* orthorhombic HfZrN (Cmmm, orthorhombic): r²SCAN, from the Fermi surface average unscreened plasma frequency 4.01 eV